Calculated properties

1. Fe7Co2 (space group P-3m1), (10-10) surface: DFT-r2SCAN γ_surf 2.8 J m⁻²
2. CuGa5Se8 (space group #111): derived from HSE06, and from the study of doping limits (r2SCAN, against HSE06's band edges) doping-limit window width 0.84 eV
3. Be2SnGeP4 (space group #82), In substituting for Sn: the study of a defect (r2SCAN, against HSE06's band edges) formation energy of the defect with the Fermi level at mid-gap, under growth conditions that favour it 0.26 eV, defect formation energy at mid-gap on the lowest-energy site under the most favorable growth conditions 0.26 eV
4. ZnGeTeO6 (space group #149): r2SCANh formation energy from the elements -1.4 eV/atom
5. Ru3Ir(20-21) surface (space group #194): DFT-r2SCAN γ_surf 3.1 J m⁻²
6. Pd5B2(100) surface (space group #15): RPBE DFT (RPBE) adsorption energy for H* 0.06 eV
7. Li2CeCl6 (space group #162): DFT-HSE06 calculated E_gap 3.2 eV
8. PdAl15W8O48 (space group #5): DFT-HSE06 calculated E_gap 1.9 eV
9. ZrMo2O8 (space group P-31c): r2SCAN+rVV10 total magnetic moment per atom 0.0 Bohr magnetons per atom
10. Ga2Sn2O7 (space group #15): DFT-HSE06 total magnetic moment per atom 0.0 Bohr magnetons per atom
11. Er2CuGa(103) surface (space group #123): DFT-r2SCAN (remark: perhaps lowered by a distortion) γ_surf 1.3 J m⁻²
12. La2HfO5 (space group #62): DFT-r2SCAN incompressibility 123 GPa
13. InAl31Ge16S16 (space group #3): r2SCANh calculated band gap including spin-orbit coupling 1.91 eV, density ρ 3.10 g cm⁻³, energy relative to competing phases 44 meV per atom
14. Sr8Al11NbO24Se2 (space group #81): DFT-r2SCAN formation energy from the elements -3.2 eV/atom
15. Sc5TaN6 (space group #12), interstitial Co: DFT-r2SCAN interstitial cobalt binding energy -6.07 eV, ΔV on adding one Co atom 15.3 Å^3, net spin moment change of the simulation cell after inserting one cobalt atom 0.00 μ_B
16. Ag2Cr3TaS8 (space group #166): DFT-r2SCAN shear modulus G 28 GPa, tensile modulus 76 GPa